First-principles data

At the HSE06 on r²SCAN+rVV10 geometries level, Sr-doped tetragonal (P42/nmc) Hf0.5Zr0.5O2 with Sr on 3.12% of cation sites and compensating vacancies on 1.56% of O sites (+2% biaxial strain relative to the polar phase's (111) plane, lowest-energy orientation for this phase, one Zr16Hf15SrO63 SQS cell) (remark: the same calculation in r2SCAN+rVV10 missed its lab check; the tetragonal cell is distorted, and is tetragonal only on average) shows a film energy relative to the polar orthorhombic phase (Pca2_1) film of 20.5 meV per formula unit.

At the DD-r²SCAN + one-dimensional multiphonon theory with HSE06 coupling level, interstitial P in InP (net spin moment: 1 μB for charge 0, 0 μB for charge -1) (remark: such values missed their lab check badly, and real capture can be far faster) shows a σn (direct multiphonon, 300 K, q = 0) of 1.5e-16 cm².

According to HISS, O vacancy close to the Si(110)/SiO2 interface (2.6 Å into the amorphous SiO2 from interface 2, site bonded to 2 Si, EF at the VBM of Si, vs. O2 molecules) (remark: one site in one model; its rebonding leaves an atom further out short of a bond; not checked against measurements) has a defect formation energy in charge state +2 of 5.96 eV.

According to ωB97X-D3(BJ), the transition state of the gas-phase reaction Hf(MeCp)2(CH3)2 + Si(OH)(CH3)(OSiH3)2 → Hf(OSi(CH3)(OSiH3)2)(MeCp)(CH3)2 + MeCpH (singlet path; second reactant: a molecular model of a silanol beside a methyl; surface modeled: a low-k organosilicate; MeCpH: 1-methylcyclopentadiene) has a d(H–C) of the forming bond of 1.40 Å and a H–C Mayer bond order (forming bond) of 0.50.